DFT results

Task: estimate the LAK result for SZO (SrZrO3) (Pnma, no. 62) (remark: doubtful: it includes the strain energy of another functional's geometry).
Answer: formation energy -3.65 eV/atom
Experiment gives it a formation enthalpy of -1778.2 kJ/mol (298 K).

Q: What does LDA give for AlGaNa2O4 (C2/m, no. 12) (remark: doubtful: it includes the strain energy of another functional's geometry)?
A: The formation energy is -2.51 eV/atom.

Task: estimate the PBE+U result for Fe4Zn3O6F6 (I-42m, no. 121).
Answer: formation energy -1.76 eV/atom

Task: estimate the MACE-MPA-0 (machine-learned potential) result for PbAgPtMn (F-43m, no. 216).
Answer: formation energy 0.07 eV/atom

Q: What does PET-MAD-S 1.6 (machine-learned potential) give for a sheet of WReS4?
A: The formation energy is -0.66 eV/atom.

Task: estimate the PBEsol result for Al3C2Si (P63/mmc, no. 194).
Answer: formation energy 0.13 eV/atom

Task: estimate the WC result for ScTiO3 (R3c, no. 161) (remark: doubtful: it includes the strain energy of another functional's geometry).
Answer: formation energy -3.26 eV/atom

Q: What does PET-OMat-S (machine-learned potential) give for In3N2Sb (P3m1)?
A: The formation energy is 0.11 eV/atom.

Q: What does MACE-MPA-0+D3(BJ) (machine-learned potential) give for MgZnBr4 (P2/m)?
A: The formation energy is -1.45 eV/atom.

Q: What does PBEsol give for Li4SnH4 (I4/m)?
A: The formation energy is -0.21 eV/atom.

Task: estimate the PBEsol result for WIr2TaO8 (Cmm2, no. 35).
Answer: formation energy -1.64 eV/atom

Q: What does PBEsol give for Ni2FeO3 (P-3m1, no. 164) (remark: not the ground state)?
A: The formation energy is -0.65 eV/atom.

Q: What does SCAN give for GeBiSbTe4 (I-4m2, no. 119) (remark: doubtful: it includes the strain energy of another functional's geometry)?
A: The formation energy is 0.00 eV/atom.

Q: What does PBEsol give for Al2CuNi (P4/mmm, no. 123)?
A: The formation energy is -0.46 eV/atom.

Q: What does LDA give for alpha-stannous oxide (P4/nmm, no. 129) (started as Cmce (form 2)) (remark: doubtful: it includes the strain energy of another functional's geometry)?
A: The formation energy is -1.54 eV/atom.
In experiments on SnO (P4/nmm), the formation enthalpy is -281 kJ/mol (298 K).

Q: What does r²SCAN give for Ge2SbScTe5 (P3m1, no. 156) (remark: doubtful: it includes the strain energy of another functional's geometry)?
A: The formation energy is -0.43 eV/atom.

Q: What does PBEsol give for AlSc3N4 (P2/c, no. 13)?
A: The formation energy is -1.84 eV/atom.

Task: estimate the PBE result for molybdenum monoarsenide (MoAs) (P63/mmc, no. 194) (remark: doubtful).
Answer: formation energy -0.19 eV/atom

Q: What does MACE-MPA-0 (machine-learned potential) give for CuCaO2 (P4/mmm, no. 123)?
A: The formation energy is -1.92 eV/atom.

Q: What does LAK give for HfNb2Si6 (C222) (remark: doubtful: it includes the strain energy of another functional's geometry)?
A: The formation energy is -0.41 eV/atom.

Q: What does MACE-MPA-0 (machine-learned potential) give for AlScN2 (P4/mmm, no. 123)?
A: The formation energy is -1.43 eV/atom.

Q: What does PW91 give for Al5PtW2 (P4/mmm, no. 123) (remark: doubtful: it includes the strain energy of another functional's geometry)?
A: The formation energy is -0.15 eV/atom.

Task: estimate the RPBE result for SnFe3 (P63/mmc, no. 194) (spins ferromagnetic) (remark: doubtful: it includes the strain energy of another functional's geometry).
Answer: formation energy 0.15 eV/atom

Q: What does rev-vdW-DF2 give for PbGePAs (R3m, no. 160)?
A: The formation energy is 0.15 eV/atom.